Simulation summary

We ran transition-state theory on HSE06-D3(BJ)//r2SCAN+rVV10 on MoO2Br2 adsorbed on amorphous SiO2 with 4.1 OH per nm² (1.45 nm² cell, gas at 10 Pa) (remark: not checked against measurements; one patch of a glass that a learned potential made; the slab has a lower form) and found that its common logarithm of the fraction of sites occupied by the intact molecule at equilibrium at 250 °C, disregarding reactions is -3.7.
We ran r2SCAN+rVV10 on charge-compensated Dy-doped tetragonal ZrO₂ (P42/nmc) with Dy on 18.8% of cation sites and vacancies on 4.69% of O sites (fully relaxed Zr₂₆Dy₆O₆₁ supercell, one special quasi-random structure) (remark: this method missed its lab check; nearer to cubic than to tetragonal) and found that its average low-frequency dielectric constant at constant strain is 33.3, its smallest principal component of the clamped static dielectric tensor is 30.7, its median principal value of the static relative permittivity tensor, constant strain is 34.2 and its highest principal static relative permittivity at constant strain is 35.0.
We ran r2SCAN-D4/SMD//B3LYP-D4 on the cleavage of the Ge–Si bond by aqueous OH⁻ in the GeH(SiH₃)F-SiH₃ cluster model of SiGe (microsolvated by 3 extra waters, 1 mol/L etchant, associative route) (remark: this method missed its lab check; the change with temperature is unreliable; rough, as its top isn't a saddle; a lower path may exist; ωB97M-V's barriers for Ge and SiGe are far above those from measured etch rates) and found that its base-10 logarithm of the per-bond Eyring rate in s⁻¹ at 80 °C and an etchant concentration of 1 mol L⁻¹ is -10.4.
When slip by 1/2[1-11] on (110) in RuAl [Pm-3m] (under 2% compressive biaxial strain in the plane) is calculated with PBEsol on r2SCAN geometries (remark: not checked against measurements), the unstable SFE with both in-plane and out-of-plane relaxation is 1000 mJ/m².
When an In atom (with a share of the trapped electrons; neighbours O at 2.19, 2.25 and 2.28 Å; nearest metal In at 2.80 Å; 1.86 Å from the defect) at an O vacancy (charge 0; the missing O was bonded to 2 In and 1 Ga; nearest metals In at 1.9 Å, In at 1.9 Å, Ga at 3.0 Å, In at 3.1 Å and Ga at 3.5 Å) in a-InGaZnO₄ is calculated with r2SCAN (remark: such values missed their lab check, which had only other elements; a learned potential made the glass), the ¹¹⁵In NQCC (C_Q) is -315 MHz and the asymmetry ηQ of the quadrupole coupling tensor is 0.25.
When a Co adatom on Au(111) is calculated with transition-state theory on r2SCAN+rVV10 (remark: this method missed its lab check on barriers; only a scale, as the barrier is under 3 kT), the rate constant k_hop(250 °C) per path, easiest direction is 3.1e+11 s⁻¹ and the rate constant k_hop(400 °C) per path, easiest direction is 5.1e+11 s⁻¹.
When gaseous V(O)H2⁺ (triplet, rearranged, cation of: dihydridooxovanadium) is calculated with r2SCAN-D4//ωB97X-D3(BJ) (remark: the singlet is spin-contaminated, so the true gap is probably about twice this), the electronic energy of the singlet state with respect to the triplet state is 0.16 eV.
When the reaction CHOH* → HCO* + H* on Ni/Si-terminated NiSi(111) is calculated with harmonic transition-state theory on rev-vdW-DF2 (remark: this method missed its lab check on barriers), the log10 k_fwd (s⁻¹) at 200 °C is 9.6, the log10 k_fwd (s⁻¹) at 300 °C is 10.2, the log10 k_fwd (s⁻¹) at 400 °C is 10.6 and the log10 kb (s⁻¹ per site, unit coverages) at 300 °C is -1.0.
We ran detailed balance with unit sticking on rev-vdW-DF2 on CH₃CH(CH₃)OH on Rh(111) (remark: this method missed its lab check on binding energies) and found that its log10 of the desorption rate constant in s⁻¹ at 200 °C is 8.3, its log10 of the desorption rate constant in s⁻¹ at 300 °C is 9.7 and its log10 of the desorption rate constant in s⁻¹ at 400 °C is 10.6.
When Ge on In's site next to Si on In's site in bixbyite In2O3 [Ia-3] (charge +2, on the In site with 6 O at 2.13 to 2.23 Å, atom: Ge with 5 O at 1.82 to 2.10 Å, part of the defect) is calculated with r2SCAN, the Ge Bader charge q (ground state) is 2.43 e.
We ran harmonic transition-state theory on RPBE//rev-vdW-DF2 on the reaction H2* + Cl* → HCl* + H* on Mo/N-terminated β-Mo2N(001) and found that its common logarithm of the rate constant of the forward reaction in s⁻¹ per site, at 200 °C and unit coverages is -1.8, its common logarithm of the rate constant of the forward reaction in s⁻¹ per site, at 300 °C and unit coverages is 1.0, its common logarithm of the rate constant of the forward reaction in s⁻¹ per site, at 400 °C and unit coverages is 3.0 and its log10 kb (s⁻¹ per site, unit coverages) at 300 °C is 12.4.
When the reaction O-H* + MoO2Cl2 → O-MoO2Cl* + HCl at a full inhibitor layer of pyridine (bound by pyridine → pyridine*; 0.9 per nm²) on a-Al₂O₃ (7.2 OH/nm²) (cell footprint 1.11 nm², gas pressure set to 10 Pa) is calculated with transition-state theory on r2SCAN+rVV10 (remark: not checked against measurements; one patch of a glass that a learned potential made; the slab has a lower form; with estimated vibrations), the base-10 logarithm of the per-site net rate in s⁻¹ at 250 °C, assuming no competing reactions is 4.2, the base-10 logarithm of the per-site net rate in s⁻¹ at 400 °C, assuming no competing reactions is 4.2 and the base-10 logarithm of the per-site net rate in s⁻¹ at 550 °C, assuming no competing reactions is 4.1.